- orthorhombic NiHfSc (space group No. 62), (001) facet, 7.6-Å-thick slab: DFT-r2SCAN surface energy 1.84 J/m²
- tetragonal Ga$_2$BAs$_3$ (space group No. 119), (100) facet, 7.5-Å-thick slab: MACE-MPA-0 (machine-learned potential) surface energy 0.47 J/m²